formula	space group	system	theory	remark	result
β-Si3N4(0001) with respective NH2 and NH surface densities of 6.0 and 6.0 nm⁻²	-	reaction N-SiH(NMe2)2* + N → N-Si(NMe2)2* + NH (hydrogen abstraction by a radical; following N-H* + SiH(NMe2)3 → N-SiH(NMe2)2* + HNMe2; the grafted Si is bonded to one NH of the surface), periodic cell with a 1.50 nm² cross section	HSE06-D3(BJ)//r2SCAN+rVV10	-	computed electronic gap of the thin slab model with its surface states prior to the reaction step 4.17 eV; vacuum-referenced highest occupied level of the unreacted slab -5.00 eV; vacuum-referenced LUMO level of the slab prior to the reaction -0.83 eV; computed E_LUMO − E_HOMO of the thin slab in the TS configuration (surface states counted) 2.15 eV; computed band gap of the thin slab after the reaction step (surface states included, any gas-phase product removed) 2.71 eV; position of the slab's highest filled level on the vacuum scale following the reaction and release of any volatile product -4.31 eV
Al(111) (clean surface)	-	surface Al atom (bonded to 8 Al, and to F of the adsorbate; 0.3 Å above the adsorbate-free surface's top heavy atom; one of 2 alike) beside reacted MoF6 (split into F4Mo (on Al) and 2 × F (on Al)), adsorption density 0.91 nm⁻²	r2SCAN ΔSCF on r2SCAN+rVV10 geometries	its lab check passed, but had no case like this; other products may be lower	BE(Al 2p3/2) relative to the Fermi edge with single-line experimental calibration 72.86 eV; Al 2p3/2 binding energy shift relative to the substrate peak 0.21 eV; initial-state part of BE(Al 2p3/2) − BE(substrate Al 2p3/2) -0.07 eV; final-state contribution to the Al 2p3/2 core-level shift relative to the substrate peak 0.28 eV
rutile GeO2	-	Al–vacancy defect pair (Al_Ge–V_O), lowest formation energy configuration for each q	DD-r2SCAN	not checked against measurements	P_min (q = -1, E_F at VBM), lowest principal value of the elastic dipole tensor P_ij (P > 0 for expansion) -8.1 eV; middle eigenvalue of the elastic dipole tensor, charge state -1, E_F at the valence band maximum (positive for lattice expansion) 0.8 eV; most positive principal value of the elastic dipole tensor for charge state -1, Fermi level pinned at the VBM (positive for an expansive defect) 8.0 eV
Ti on Al's site near the interface of amorphous Al2O3 on amorphous InGaZnO4	-	0.5 Å into the amorphous Al2O3 from interface 2, at a site bonded to 4 O	DFT-HSE06	one site in one model; one charge is only metastable; this method missed its lab check	Fermi level above the amorphous InGaZnO4 VBM at which charge states +1 and 0 have equal formation energy 3.77 eV; depth of the (+1/0) defect level below the conduction band edge of amorphous InGaZnO4 -1.15 eV; Fermi level above the amorphous Al2O3 VBM at which charge states +1 and 0 have equal formation energy 3.62 eV; depth of the (+1/0) defect level below the conduction band edge of amorphous Al2O3 1.82 eV
wurtzite AlN	P63mc	Al on N's site, net spin 2 μB at charge +2 and 3 μB at charge +1	HSE06 + one-dimensional multiphonon theory	other routes probably dominate; such values missed their lab check badly, and real capture can be far faster	electron capture cross section by direct multiphonon emission at 300 K for the defect in charge state +2 5.3e-20 cm²; electron capture cross section by direct multiphonon emission at 150 K for the defect in charge state +2 4.3e-20 cm²; electron capture cross section by direct multiphonon emission at 450 K for the defect in charge state +2 1e-19 cm²; electron trapping coefficient at 300 K via direct multiphonon emission, trap charge state +2 prior to capture 1.1e-12 cm³/s; E_a of the electron capture cross section around 300 K, defect initially in charge state +2 0.03 eV
Ta2AlC	P63/mmc, no. 194	B bound to the Al vacancy, B coordination: 4 Al + 6 Ta, vacancy E_f included, reference states: α-B (rhombohedral) and pure Al	DFT-r2SCAN	not checked against measurements	solution energy without ZPE correction 2.58 eV
the aqueous cleavage of the Ge-Ge bond of GeH2(GeH3)-GeH3 (a cluster model of germanium) by HF2⁻	-	4 further explicit waters, etchant at 1 mol/L, direct path with no adduct	ωB97M-V/C-PCM//B3LYP-D4	this method missed its lab check; a structure keeps a stray imaginary mode	Gibbs free energy of the product complex relative to the separated reactants at 25 °C 34.8 kJ mol⁻¹
amorphous In-Ga-Zn-O (In:Ga:Zn = 2:3:1)	-	O atom (bonded to 1 In and 2 Ga; 2.97 Å from the defect) at an O vacancy holding two H (charge +2; as one H on metal and a hydroxyl; the missing O was bonded to 1 In and 2 Ga; nearest metals Ga at 1.8 Å, In at 2.2 Å, Ga at 2.5 Å, Ga at 3.4 Å and Ga at 3.8 Å)	DFT-r2SCAN	such values missed their lab check; a learned potential made the glass	C_Q (e²qQ/h) of ¹⁷O 4.35 MHz; EFG asymmetry parameter η 0.27
InGaZnO4 (R3m) with B on 25% of the Zn sites (3.1×10²¹ cm⁻³)	-	crystal with Ga and Zn in separate layers, periodic array of neutral dopants, at the undoped r2SCAN lattice, site symmetry m, no spin-orbit coupling	DFT-r2SCAN	not checked against measurements; the host is distorted throughout the cell; another form is close in energy, and other methods may prefer it	ratio of free-electron concentration to dopant concentration 1
reaction Ru(dmpd)2* + O* → Ru(CH3C(CH2)CHC(CH2)CH2)(dmpd)* + OH* on Ru(10-15) precovered with 5.9 O per nm²	-	1.69 nm² cell, dmpd: 2,4-dimethylpentadienyl	rev-vdW-DF2	this method missed its lab check on clean surfaces' barriers; the layer rearranges into a higher form than its reference, and a lower one may exist; the search may have missed a lower arrangement of the layer; it binds differently on the clean surface; the clean surface's cell may differ in width	transition-state energy relative to that on the clean surface, both referenced to the gas phase 1.91 eV
t-ZrO2 (space group P42/nmc) co-doped with 3.12% La and 3.12% Sc on cation sites plus 1.56% compensating V_O per O site	-	relaxed lattice parameters and positions (zero stress), one Zr30LaScO63 SQS, no configurational averaging	r2SCAN+rVV10	-	Z*(La), mean 4.24 e; Z*(Zr), mean 5.42 e; Z*(Sc), mean 3.96 e; Z*(O), mean -2.71 e
interstitial Cu near the interface of amorphous Al2O3 on amorphous InGa3Zn2O8	-	1.0 Å into the amorphous InGa3Zn2O8 from interface 2, bonded to 4 O at charge +3, bonded to 2 O at charge +1	HISS	one site in one model; includes a wider rearrangement of the stack; the defect moves or rebonds away from this site; not converged with the cell's size	effective correlation energy U (negative for negative-U behavior), charge state +2 2.72 eV
O vacancy close to the Si(001)/Al2O3 interface	-	2.3 Å deep in a-Al2O3 on the lower Si(001) face, interface 2, 3 Al neighbours	DFT-HSE06	one site in one model; shallow levels aren't counted; includes a wider rearrangement of the stack; a lower structure may be missing	preferred charge state for a Fermi level at the Si valence-band edge 2 e; q(E_F = E_C), Si 1 e
boundary diffusion of Cu in fcc Ir along the Σ11 (113)[1-10] symmetric tilt boundary	-	-	RPBE	the same calculation in r2SCAN missed its lab check	E_m(Cu_Ir–V_Ir) along [1-10] 1.23 eV; E_m(Cu_Ir–V_Ir) along [33-2] 2.25 eV
NaCl-type MgO supercell (16 f.u.) with 2 Zr and 4 Li substituting for Mg	-	lowest-energy config. found, stress = 0, SG C2/m, pseudocubic a ≤ b ≤ c	DFT-PBEsol	the same calculation in r2SCAN+rVV10 missed its lab check	ω_soft (E ∥ a) 240 1/cm; frequency of the soft mode polarized along b 246 1/cm; soft-mode frequency along the c axis 246 1/cm; soft-mode fraction of the ionic dielectric constant along a 0.17; relative weight of the soft mode in the phonon part of the permittivity (E ∥ b) 0.11; soft-mode dielectric strength normalised to the sum over all polar phonons (E ∥ c) 0.11
quartz (SiO2)	P3221, no. 154	Hf–Sn defect pair (Hf_Si–Sn_Si), charge -1, spin 1/2, about C1 symmetry, nucleus: O with 2 Si at 1.61 to 1.62 Å, 3.14 Å from the atom with the most spin	r2SCAN on HSE06 geometries	a lower, rearranged state exists	nuclear quadrupole coupling constant of ¹⁷O -5.47 MHz; ∫(ρ↑ − ρ↓) dV over the atom's Voronoi cell 0.064 electrons
Ni2Al3	P-3m1, no. 164	diffusion of interstitial Cl, along the fastest axis, parallel to the (001) plane, HCl and H2 partial pressures of 1 bar each, dilute-solution approximation, compound formation neglected	r2SCAN + harmonic transition-state theory	not checked against measurements; the lowest interstitial has a host atom off its site, which may take a high barrier to reach; in the undisturbed crystal it would dissolve less, bind to vacancies much more strongly and perhaps move faster; one hop wasn't confirmed by a DFT saddle, so a barrier may be higher; reaching this path from the most stable site may cost more	base-10 logarithm of the permeability in atoms per meter per second at 100 °C -37.9; base-10 logarithm of the permeability in atoms per meter per second at 400 °C -13.2; base-10 logarithm of the permeability in atoms per meter per second at 800 °C -1.7
wurtzite ZnO with Ce on 4.17% of the cation sites and compensating vacancies on 4.17% of the cation sites	-	stress-free, one quasi-random Zn44Ce2O48 cell, uniform polarization reversal through the layered hexagonal structure	DFT (LDA)	not checked against measurements; includes an atom's hop to another site	ΔE_sw (switching barrier) 130.4 meV per formula unit; E_reversed − E_initial (dopants fixed in place) 11.1 meV per formula unit; ½ΔP on switching, c-axis component 91.4 μC/cm²
SiHCl3* dissociation into SiCl3* and H* on the Si-terminated (112) surface of tetragonal WSi2 with 12.9 preadsorbed O atoms per nm²	-	simulation cell of 1.24 nm² in the surface plane	harmonic transition-state theory on RPBE//rev-vdW-DF2	the surface itself rearranges; may include a further rebuilding of the surface; the reactant is unbound in this method, so this means little	log10(k_1/s⁻¹), forward step, T = 200 °C -3.2; log10(k_1/s⁻¹), forward step, T = 300 °C -0.4; log10(k_1/s⁻¹), forward step, T = 400 °C 1.5
lone H adatom on bare wurtzite ZnO(10-10)	-	-	HSE06+D3(BJ)//r2SCAN+rVV10	not checked against measurements; the program warned about an electronic state	E_ad, free-atom reference (negative for exothermic adsorption) -2.153 eV
orthorhombic PbZrO3	-	Fe-on-Zr substitution (Fe_Zr)	DFT-HSE06	a charge may not be stable; a further charge may be stable; the carriers may be the host's own; this method missed its lab check	highest stable charge q 4 e
subsurface interstitial O under the W(110) surface	-	the most weakly bound atom of an adsorbed layer of 5.3 O atoms/nm² (3 per cell), with the others left on the surface, most stable site 2.15 to 4.3 Å deep	BEEF-vdW on rescaled rev-vdW-DF2 geometries	the same calculation in rev-vdW-DF2 missed its lab check on pure metals; not fully relaxed	energy difference ΔE with respect to O at the surface adsorption site 4.83 eV
heavily carbon-doped AlSb (F-43m, 1.1×10²¹ dopant atoms/cm³ on 6.25% of the aluminum sites)	-	neutral dopants in a periodic supercell, lattice constants fixed at the undoped r2SCAN+rVV10 values, without SOC	DFT-r2SCAN	not checked against measurements	position of the L conduction-band minimum relative to E_c before doping 0.229 eV; Γ-valley energy relative to the conduction band minimum in the undoped host 0.626 eV; doping-induced change in the conduction valley offset E_Γ − E_c 0.218 eV
ZrN	Fm-3m, no. 225	Os impurity, rich limits from the elemental reference phases or the onset of spontaneous vacancy formation, neglecting secondary compound phases	DFT-r2SCAN	this method missed its lab check; this route is in doubt	Zr-rich equilibrium activation enthalpy of diffusion via V_Zr, with its most stable site as the zero of energy 5.78 eV; equilibrium activation energy Q for diffusion via Zr vacancies in the N-rich limit, measured from its lowest-energy site 2.45 eV